Calculated properties

wurtzite GaN (space group P63mc), Cd on Ga's site next to interstitial Ga, charge +1, spin 1/2, about Cs symmetry, nucleus: Ga with 3 N at 1.93 to 2.02 Å, 1 Cd at 2.43 Å and 5 Ga at 2.46 to 2.60 Å, part of the defect and with the most spin | DD-PBE0 on HSE06 geometries (remark: this charge is never the stable one; the isotropic part lacks core polarization) | A_iso(⁶⁹Ga) 4135 MHz | ⁶⁹Ga anisotropic hyperfine parameter b (A∥ = a + 2b) 60.0 MHz